Computed values

MACE-MPA-0 (machine-learned potential) predicts that MnRh2Cd4 (space group P4/mmm) has a compression modulus of 88 GPa.
SG4 predicts that Hf3Sc3CoSb2 (space group P-62m) has a compression modulus of 101 GPa.
DD-PBE0 gives monoclinic C₄F₁₂O₅Sb₂ (space group No. 15) (at 3 GPa) a calculated energy band gap of 8.93 eV.
PBEsol predicts that orthorhombic SrHfO₃ (space group No. 63) (uniaxial strain ε = +1% along [100]) has an atomic volume of 20.8 A^3/atom.
r2SCAN predicts that Ba3As2Sb (space group P-62m) (-1.2% biaxial strain in the (10-10) plane) has a strain energy of 1.994 meV per atom and a direction-averaged in-plane stress σip (positive for tension) of -0.634 GPa.
BLYP predicts that hexagonal LaPd₂Ga (space group No. 194) has a density of states N(E) averaged over approximately EF ± 0.2 eV of 0.547 states/eV per atom.
LAK predicts that orthorhombic FeAg₃F₇ (space group No. 65) (+5.4% [100]/[001] shear strain) has a density of states N(E) averaged over approximately EF ± 0.4 eV of 0.334 states/eV per atom, a DOS spin polarization near EF of 62.45 % and a largest atomic spin magnetic moment of 4.285 μB.
v2-sregTM predicts that hexagonal YRu₃Ni₂ (space group No. 191) (lattice fixed to that of YFe₃Ni₂) has a density of states N(E) averaged over approximately EF ± 0.2 eV of 0.858 states/eV per atom and a largest atomic spin magnetic moment of 0.000 μB.
LDA gives monoclinic C₁₈H₁₀Cl₂O₂S₂ (space group No. 14) an effective mass of electrons of 0.84 m_e.
PET-OMat-S (machine-learned potential) gives orthorhombic Cs₃TaSe₃Te (space group No. 36) an atomic volume of 44.8 A^3/atom.
r2SCAN predicts that tetragonal Ca₂ZrPt₇P₃ (space group No. 119) has an atomic volume of 17.3 A^3/atom.
PBEsol predicts that LaRuCoSi2 (space group I-4m2) has a ΔEf of -0.83 eV per atom.
LDA predicts that tetragonal CuMo₈ (space group No. 139) (uniaxial strain ε = +0.5% along [110]) has a calculated energy band gap of 0.00 eV.
PBEsol gives rhombohedral MoAgCl₆ (space group No. 148) (uniaxial strain ε = -1% along [11̄00]) a density of states N(E) averaged over approximately EF ± 0.2 eV of 0.555 states/eV per atom, a DOS spin polarization near EF of 96.86 %, a largest atomic spin magnetic moment of 0.743 μB, a strain energy of 0.193 meV per atom and an axial stress under uniaxial loading (tensile positive) of -0.305 GPa.
MACE-MPA-0 (machine-learned potential) gives hexagonal GaB₂ (space group No. 191) an arithmetic mean of the Voigt and Reuss shear moduli of 49.92 GPa, a modulus of elasticity (Hill average) of 138.7 GPa, an elastic stiffness constant C11 of 374.2 GPa, an elastic stiffness constant C12 of 191.1 GPa, an elastic stiffness constant C13 of 114.8 GPa and an elastic stiffness constant C33 of 315.2 GPa.
HSE12s predicts that CaYLi2Pb2 (space group P-3m1) has a density of states N(E) averaged over approximately EF ± 0.2 eV of 0.389 states/eV per atom.